{"formula": "aqueous cleavage of the Si-P bond of SiH2(OH)-PH2 (a cluster model of phosphorus-doped silicon) by HF with H3O⁺", "case": "associative route in 1 M pre-associated etchant with 3 extra explicit solvent waters", "xc": "B3LYP-D4/C-PCM", "remark": "this method missed its lab check", "Gibbs energy change at 25 °C on going from the structure at the foot of the ωB97M-V barrier to the one at its top [kJ/mol]": 54.2}
{"formula": "low quartz SiO2(0001) with 9.7 F per square nanometre", "case": "etch step (*O)SiF3 + Cl(g) → *O• + SiClF3(g) (Cl• breaking the last Si-O back bond, from the Si side; once the site has reacted with 1 HF), 1.44 nm^2 surface supercell", "xc": "transition-state theory on r2SCAN+rVV10", "remark": "this method missed its lab check on barriers; semilocal DFT tends to lower or remove radicals' barriers; the products lie above the transition state", "log10 of the unimolecular rate constant in s⁻¹ at 25 °C, adsorbed state to transition state": -9.8, "log10 of the unimolecular rate constant in s⁻¹ at 250 °C, adsorbed state to transition state": -0.4}
{"formula": "cubic Y2O3", "sg": "Ia-3", "case": "N on O's site next to a vacancy of Y, charge +2, C1 symmetry, local vibrational mode: the 3rd highest of 3", "xc": "r2SCAN", "remark": "its lab check passed, but had no case like this", "isotopic shift in harmonic frequency on replacing the defect's ¹⁴N with ¹⁵N [cm^-1]": -5.0}
{"formula": "gas-phase proton-transfer reaction NiCl2 + HBr → NiBrCl + HCl", "xc": "PW6B95-D3(BJ)//ωB97X-D3(BJ)", "remark": "the same calculation in ωB97M-V missed its lab check on activation energies; the saddle lies below the separated products", "transition-state enthalpy relative to the separated reactants at 298 K for the triplet pathway [kJ/mol]": -28.6}
{"formula": "interstitial chlorine in amorphous gallium zinc oxide (Ga:Zn = 2:1)", "case": "charge -1, as a chloride ion, with Cl bonded to Ga at 2.21 Å", "xc": "r2SCAN", "remark": "a learned potential made the glass", "harmonic frequency of the defect's highest localized mode with the host clamped [cm^-1]": 303, "atoms-in-molecules (AIM) charge on that chlorine atom [e]": -0.66}
{"formula": "A-type lanthanum sesquioxide", "case": "Y–Si defect pair (Y_La–Si_La), net charge +1, C1 with pseudo-Cs symmetry", "xc": "r2SCAN", "⟨d(Si–O)⟩ over 4 O neighbors of the defect Si [angstrom]": 1.657, "total spin magnetic moment [μ_B]": 0}
{"formula": "reaction Ni(dmap)2* → Ni(dmap)* + dmap* on Ni/Si-terminated NiSi(111)", "case": "dmap: 1-dimethylamino-2-propoxide", "xc": "harmonic transition-state theory on r2SCAN+rVV10//rev-vdW-DF2", "remark": "the same calculation in rev-vdW-DF2 missed its lab check on barriers", "200 °C forward rate constant, log10(k/s⁻¹)": 8.4, "300 °C forward rate constant, log10(k/s⁻¹)": 9.1, "log10 of the reverse rate constant in s⁻¹ at 300 °C, per site at unit coverages": -0.1}
{"formula": "iridium monosilicide", "sg": "Pnma", "case": "Pt at an interstitial site (Pt_i)", "xc": "r2SCAN", "remark": "not checked against measurements; it pushes an atom of Ir off its site", "heat of solution of Pt from bulk platinum [eV]": 1.79}
{"formula": "isolated slab of 6 cation layers cleaved from bulk rutile TiO2 (P42/mnm) along the (110) plane", "case": "2×1 cell, bare, doped with 2 N for O and 1 O vacancy per 38 Å² cell, dopants in the middle layers", "xc": "PBEsol on r2SCAN+rVV10 geometries", "remark": "not checked against measurements", "solution energy with NH3 consumed and H2O released [eV per N]": 2.626, "absolute change on doping in the vacuum-level difference between the two faces [eV]": 0.19}
{"formula": "Hf(CH3O)(MeCp)2 adsorbed on Si-terminated HfSi(210) (axes b < c < a)", "xc": "rev-vdW-DF2", "shortest adsorbate-to-substrate Hf–Si bond distance [angstrom]": 2.69, "shortest bond from adsorbate Hf to surface Hf [angstrom]": 3.42, "shortest adsorbate-to-substrate O–Hf bond distance [angstrom]": 2.15, "longest Hf–C bond in the adsorbed species [angstrom]": 2.57, "longest C–C bond in the adsorbed species [angstrom]": 1.50, "hafnium–oxygen bond length in the adsorbate [angstrom]": 2.11}
{"formula": "hafnium zirconate", "sg": "P21", "case": "Co at an interstitial site (Co_i), alloy with ordered site occupancies", "xc": "HSE06", "remark": "this charge state isn't settled", "shortest Co–O bond length, q = +5 [angstrom]": 1.80, "shortest Co–O bond length, q = +4 [angstrom]": 1.82, "shortest Co–O bond length, q = +3 [angstrom]": 1.84, "shortest Co–O bond length, q = +2 [angstrom]": 1.90, "shortest Co–O bond length, q = +1 [angstrom]": 1.94, "shortest Co–O bond length, q = 0 [angstrom]": 1.93}
{"formula": "monoclinic hafnium(IV) oxide", "sg": "P21/c", "case": "Y–F defect pair (Y_Hf–F_O), charge -1, spin 1/2, on the O site with 3 Hf at a mean 2.08 Å, about C1 symmetry, nucleus: Y with 6 O at 2.15 to 2.33 Å and 1 F at 2.24 Å, part of the defect, 4.22 Å from the atom with the most spin", "xc": "r2SCAN on HSE06 geometries", "remark": "hardly checked against measurements for such a metal; the isotropic part lacks core polarization", "A_iso(⁸⁹Y) [MHz]": 0.08, "⁸⁹Y dipolar hyperfine coupling constant T (A∥ = A_iso + 2T) [MHz]": 0.03}
{"formula": "gaseous Al(SiMe3)Cl", "case": "name: chloro(trimethylsilyl)aluminium", "xc": "binary-encounter-Bethe (BEB) theory on G0W0 levels//ωB97X-D3(BJ)", "remark": "this method missed its lab check", "total electron ionization (EI) cross-section maximum [Å²]": 20.6}
{"formula": "an extra Ag atom in amorphous Al3O3N", "case": "mean over cells' lowest sites", "xc": "PBEsol on r2SCAN geometries", "remark": "not checked against measurements; a learned potential made the glass", "trap level Et − Ev (+1/-1) [eV]": 2.45}
{"formula": "a-GeS2", "case": "reaction S-S + NH3 → S-NH2 + H-S of one molecule with one S-S bond, one bond chosen as typical (2.06 Å), attacked S coordinated by 1 S and 1 Ge, leaving S by 1 S and 1 Ge, angle to the bond 94°", "xc": "PBE0-D3(BJ) on r2SCAN+rVV10 geometries", "remark": "a learned potential made the glass; the highest of 2 saddles", "calculated HOMO–LUMO gap of the transition-state cell at Γ [eV]": 2.31}
{"formula": "alpha-Al2O3", "sg": "R-3c", "case": "Hf on Al's site next to Mg on Al's site, charge +1, spin 1/2, about C1 symmetry, nucleus: Mg with 6 O at 1.89 to 2.36 Å, part of the defect, 2.36 Å from the atom with the most spin", "xc": "r2SCAN on HSE06 geometries", "²⁵Mg quadrupolar coupling constant CQ [MHz]": 10.3, "spin density integrated over the atom's Voronoi cell [electrons]": 0.004}